Calculations on Al$_4$BaO$_7$ (space group Pnma, #62) with DFT-r2SCAN yield a clamped-ion dielectric permittivity ε(∞) of 2.79, a lowest optical phonon frequency at Γ of 43 cm-1 and a highest optical phonon frequency for q → 0 including the nonanalytic term of 985 cm-1.